Calculated properties

CCSD(T) with measured sublimation enthalpies gives the reaction NiCp(NO)(g) + 3 H2(g) → Ni(s) + CpH(g) + NH3(g) + H2O(g) a ΔH$_{rxn}$(298 K) of -3.12 eV.